the gas-phase protolysis W(OH)Cl4 + H2O → W(OH)2Cl3 + HCl
functional: ωB97X-D3(BJ)
length of the reacting W–Cl bond in the first reactant: 2.24 Å
MBO(W–Cl) for the reacting bond in the first reactant: 1.20
net charge on the W atom in reactant 1 by Hirshfeld partitioning: 0.59 e
d(H–O) of the reacting bond in the second reactant: 0.96 Å
Mayer bond order of the reacting H-O bond in the second reactant: 1.00